Simulation summary

MgScS2 (R-3m) by GGA-PBEsol => directionally averaged resistivity–mean free path product 15.54 10⁻¹⁶ Ω m², resistivity–mean free path product in the basal plane 12.48 10⁻¹⁶ Ω m², c-axis resistivity scaling figure of merit (ρ0λ) 30.50 10⁻¹⁶ Ω m², Poisson's ratio (Voigt–Reuss–Hill average) 0.239, vL (polycrystal) 7.218 km s⁻¹, isotropic aggregate VS 4.225 km s⁻¹
CaLa2Cu (P4mm) by GGA-PBEsol => directionally averaged resistivity–mean free path product 16.11 10⁻¹⁶ Ω m², resistivity–mean free path product in the basal plane 14.40 10⁻¹⁶ Ω m², c-axis resistivity scaling figure of merit (ρ0λ) 21.13 10⁻¹⁶ Ω m², Poisson's ratio (Voigt–Reuss–Hill average) 0.232, vL (polycrystal) 3.194 km s⁻¹, isotropic aggregate VS 1.888 km s⁻¹